Computed values

HSE06 gives orthorhombic In₃GaAs₃Sb (space group Amm2) (keeping the In₃GaP₃Sb lattice) a theoretical lowest direct bandgap of 0.769 eV, a shear modulus (VRH average) of 30.96 GPa, a VRH Young's modulus of 82.30 GPa, a ν (Hill average) of 0.329, a longitudinal wave velocity of the polycrystalline aggregate of 4.509 km/s and an aggregate shear-wave velocity V_S of 2.276 km/s.
r2SCAN gives hexagonal Ca₅MgSe₆ (space group P6̄2m) a theoretical lowest direct bandgap of 2.851 eV.